[LDA (VWN)] Zr3W2 (space group I4/mmm): electronic DOS in a window of about ±0.2 eV centered on the Fermi energy = 1.502 states/eV per atom
[HSE] NiPd2CuSn4 (space group No. 12): electronic DOS in a window of about ±0.2 eV centered on the Fermi energy = 0.304 states/eV per atom
[r²SCAN] wurtzite GeC (space group No. 186): ΔE_f = 0.32 eV atom⁻¹
[r²SCAN] TiReS4, ultrathin sheet: vacuum work function = 5.94 eV
[rev-vdW-DF2] Hf2Sn3Te10 (space group No. 164), ε_biax = +2% in the (0001) plane: mean atomic volume = 32.0 Å^3/atom
[WC] AgCuHgGeSe4 (space group No. 40): theoretical electronic band gap = 0.00 eV
[r²SCAN] Ga4PAsBiSb (space group No. 6): ρ = 5.783 g/cc, mean nearest-neighbor separation = 2.496 Å, lattice constant a = 7.237 Å, unit-cell parameter b = 4.163 Å, lattice constant c = 7.244 Å, β (conventional cell) = 109.7 deg
[MACE-MPA-0 (machine-learned potential)] Ta4Au (space group No. 69), ε_biax = -0.8% in the (001) plane: E(ε) − E(0) = 1.773 meV/atom, mean in-plane normal stress in the tension-positive convention = -1.987 GPa
[SOGGA] Ga5Al2P3Sb4 (space group No. 160): mean atomic volume = 24.7 Å^3/atom
[GGA-PBEsol] AgCuZnGeTe4 (space group No. 82), ε_biax = +1% in the (001) plane: electronic DOS in a window of about ±0.2 eV centered on the Fermi energy = 0.119 states/eV per atom, E(ε) − E(0) = 0.886 meV/atom, mean in-plane normal stress in the tension-positive convention = 0.517 GPa
[HSE] Co4FeVS8 (space group No. 160) (remark: doubtful: it includes the strain energy of another functional's geometry): ΔE_f = -0.34 eV atom⁻¹
[PET-OMAD-S (machine-learned potential)] La5Y3Sb8 (space group No. 166), ε_biax = +0.75% in the (0001) plane: E(ε) − E(0) = 0.451 meV/atom, mean in-plane normal stress in the tension-positive convention = 0.270 GPa
[GGA-PBEsol] Ti3Ru5Al2 (space group P4/mmm), on the lattice of Ti3Co5Al2 (remark: doubtful): electronic DOS in a window of about ±0.2 eV centered on the Fermi energy = 0.404 states/eV per atom
[r²SCAN] VMnGa (space group No. 107): ΔE_f = -0.11 eV atom⁻¹
[WC] La8IrRuZn6 (space group Cmmm), at 3 GPa: electronic DOS in a window of about ±0.4 eV centered on the Fermi energy = 0.788 states/eV per atom
[SG4] Mg2WN3 (space group No. 15): electronic DOS in a window of about ±0.4 eV centered on the Fermi energy = 0.141 states/eV per atom